Simulation summary

We ran CHGNet 0.3.0 (machine-learned potential) on orthorhombic W2MoSi6 [C222, no. 21] and found that its volume is 13.6 Å³ per atom.